Ba$_2$As (space group P-3m1, trigonal) (face: (0 0 1)) was studied in a learned potential, on slabs that it relaxed and DFT didn't, where its area-weighted surface energy of the Wulff shape (MLIP-relaxed slabs, no DFT relaxation) equals 0.33 J m⁻², its surface area share of the dominant form in the equilibrium morphology (slabs relaxed by ML potential, not DFT) equals 31 %, its flatness of the Wulff polyhedron based on surface slabs relaxed only with a machine-learned force field equals 1.87, its elongation of the Wulff polyhedron based on surface slabs relaxed by a machine-learned force field instead of DFT equals 1, its Wulff shape sphericity (MLIP-relaxed slabs, no DFT relaxation) equals 0.84 and its relative area of the {001} form in the equilibrium morphology (slabs optimised with a machine-learning force field, not by DFT) equals 31 %.
The (210) facet of VW (space group Fd-3m, cubic) was studied in r²SCAN, where its work function φ equals 4.19 eV.
The (001) facet of Ag$_7$MgAl$_7$TcF$_{32}$ (space group P1, triclinic) was studied in r²SCAN, where its γ$_{surf}$ equals 0.41 J m⁻².
The (010) surface of Nb4Fe5Ni2Si (space group C2/m) was studied in r²SCAN, where its γ$_{surf}$ equals 2.53 J m⁻².
Within DD-r2SCANH with spin-orbit coupling, CdBeSe$_2$ (space group I-42d, tetragonal) is found to have a computed band gap of 3.16 eV.
Within r²SCAN, the (001) facet of Pb$_7$PdTi$_{16}$O$_{40}$ (space group Amm2, orthorhombic) is found to have a γ$_{surf}$ of 0.46 J m⁻².
The (10-12) surface of Sc2Ta2W3Re2 (space group P-3m1) was studied in r2SCAN+rVV10, where its γ$_{surf}$ equals 2.69 J m⁻².
Within G0W0 with the Bethe-Salpeter equation (from r2SCAN), Ca$_3$Cd$_2$O$_5$ (space group Immm, orthorhombic) (remark: estimated for the indirect exciton, with the direct one at 3.10 eV) is found to have a computed E$_g$^opt (G0W0+BSE) of 2.92 eV.